Calculated properties

We ran PBE0+D3(BJ)-ATM on a 2D slab of ordered AlTe₀.₂₅Se₀.₂₅S₀.₅ and found that its calculated energy gap is 2.9 eV.
We ran r2SCAN meta-GGA on S substituting for Br in Mg3F2Br4 (I4/mmm) (1 in 16) and found that its net spin magnetic moment per cell is 1 Bohr magnetons and its maximum spin magnetic moment on a single atom is 0.507 Bohr magnetons.